Calculated properties

Crystal, Theory, Remark, Adatom-surface atom exchange rate per path at 25 °C [s⁻¹], Adatom-surface atom exchange rate per path at 100 °C [s⁻¹], Adatom-surface atom exchange rate per path at 250 °C [s⁻¹], Adatom-surface atom exchange rate per path at 400 °C [s⁻¹]
single Cu adatom on Cu(110) under 1.5% biaxial tensile strain, transition-state theory on PBEsol with r²SCAN+rVV10's prefactor, "not checked against measurements; the prefactor is assumed, and may be tenfold off", 270000, 6.8e+06, 2.6e+08, 2e+09